Calculated properties

CuNiO2 [C2/m], biaxially strained by -1% in the (001) plane by DFT-LDA => DOS within ~0.2 eV of EF 0.368 states/eV per atom, mean magnitude of the group velocity on the Fermi surface 2.360 10⁵ m/s, spin polarisation in the vicinity of the Fermi level 51.71 %, largest local magnetic moment (spin contribution) 0.991 Bohr magnetons
ZrTaSeTe3 [P3m1], biaxially strained by +1% in the (0001) plane by HSE06+D3(BJ) => DOS within ~0.2 eV of EF 0.398 states/eV per atom, strain energy 2.166 meV/atom, mean in-plane stress σ∥ (positive = tensile) 1.192 GPa